Calculated properties

## titanium monosilicide (TiSi) in Pnma, Cr at an interstitial site
PBEsol on r2SCAN geometries results
remark: not checked against measurements
solution energy (against bulk Cr): 3.92 eV